Task: estimate the r2SCAN meta-GGA result for Li(O2)4 (space group No. 166).
Answer: formation energy from the elements -0.3 eV per atom

Task: estimate the r2SCAN+rVV10 result for La3SnSi (space group Cmmm).
Answer: formation energy from the elements -0.8 eV per atom

Q: What does r2SCAN meta-GGA give for Sr2PtB10 (space group Pbam)?
A: The formation energy from the elements is -0.5 eV per atom.

Q: What does BEEF-vdW give for CoNbO4 (space group C2/m)?
A: The formation energy from the elements is -1.9 eV per atom.

Task: estimate the HSE06 hybrid DFT result for BiScO3 (space group No. 161).
Answer: formation energy from the elements -2.4 eV per atom

Task: estimate the r2SCAN meta-GGA result for tetragonal Mn2Sb.
Answer: formation energy from the elements -0.2 eV per atom
Measurements on it find a formation enthalpy of -7.8 kcal/mol (298 K).

Task: estimate the r2SCAN meta-GGA result for YNiSn (space group No. 62).
Answer: formation energy from the elements -0.7 eV per atom

Q: What does r2SCAN+D4 give for Nb3Sb2Te5 (space group I-43m)?
A: The formation energy from the elements is -0.5 eV per atom.

Task: estimate the r2SCAN+rVV10 result for (BrOF2)(AsF6) (space group No. 33).
Answer: formation energy from the elements -1.6 eV per atom

Q: What does r2SCAN meta-GGA give for NaRh2O4 (space group No. 227)?
A: The formation energy from the elements is -1.2 eV per atom.

Task: estimate the HSE06 hybrid DFT result for K2MnGe3O8 (space group No. 160).
Answer: formation energy from the elements -1.7 eV per atom

Q: What does r2SCAN+U give for SrNiF4 (space group Cmc21)?
A: The formation energy from the elements is -3.3 eV per atom.

Q: What does r2SCAN meta-GGA give for SrBr2 (space group Pnma)?
A: The formation energy from the elements is -2.4 eV per atom.
When SrBr2 (P4/n) is measured, the formation enthalpy is -171 kcal/mol (298 K).

Q: What does r2SCAN meta-GGA give for Hf3SiO8 (space group P-43m)?
A: The formation energy from the elements is -3.6 eV per atom.

Q: What does DFT (PBEsol) give for HfNb2H4 (space group No. 88)?
A: The formation energy from the elements is -0.4 eV per atom.

Task: estimate the r2SCAN+U result for Ba2Pb2CuFeO6 (space group No. 30).
Answer: formation energy from the elements -1.9 eV per atom

Task: estimate the r2SCAN meta-GGA result for Na2BeCl4 (space group Pnma).
Answer: formation energy from the elements -1.9 eV per atom
In experiments on Na2BeCl4 (phase not stated), the formation enthalpy is -1324.2 kJ/mol, or -1.9606 eV/atom (298 K).

Task: estimate the r2SCAN meta-GGA result for BaPd2Sb2 (space group No. 129).
Answer: formation energy from the elements -0.9 eV per atom

Q: What does r2SCAN+rVV10 give for CdAlSbTe (space group R3m)?
A: The formation energy from the elements is -0.2 eV per atom.

Q: What does HSE06 hybrid DFT give for Ga2S3 (space group No. 167)?
A: The formation energy from the elements is -0.6 eV per atom.
When Ga2S3 (Cc) is measured, the formation enthalpy is -516.3 kJ/mol (298 K).

Q: What does r2SCAN+rVV10 give for CdAsP (space group No. 24)?
A: The formation energy from the elements is -0.1 eV per atom.

Q: What does r2SCAN+rVV10 give for NaInSe2 (space group No. 166)?
A: The formation energy from the elements is -1.0 eV per atom.

Task: estimate the r2SCAN meta-GGA result for GdNi4Si (space group No. 65).
Answer: formation energy from the elements -0.6 eV per atom

Q: What does r2SCAN meta-GGA give for HoMnSn2 (space group No. 11)?
A: The formation energy from the elements is -0.3 eV per atom.

Task: estimate the r2SCAN meta-GGA result for CuGaSeS (space group No. 9).
Answer: formation energy from the elements -0.6 eV per atom

Q: What does r2SCAN meta-GGA give for NiAs-type CrSe (space group No. 194)?
A: The formation energy from the elements is -0.7 eV per atom.

Task: estimate the r2SCAN+U result for YTi2O5 (space group No. 31).
Answer: formation energy from the elements -3.4 eV per atom

Q: What does r2SCAN meta-GGA give for AgCuGa2O4 (space group No. 187)?
A: The formation energy from the elements is -1.5 eV per atom.

Task: estimate the r2SCAN meta-GGA result for Mn2TiGa (space group P4/mmm).
Answer: formation energy from the elements -0.3 eV per atom

Task: estimate the r2SCAN meta-GGA result for Sc3SiN2 (space group No. 194).
Answer: formation energy from the elements -1.6 eV per atom

Q: What does r2SCAN meta-GGA give for ZnGaPS (space group No. 25)?
A: The formation energy from the elements is -0.7 eV per atom.

Task: estimate the r2SCAN meta-GGA result for bixbyite In2O3.
Answer: formation energy from the elements -1.9 eV per atom
In the lab, it shows a formation enthalpy of -927.4 kJ/mol (298 K).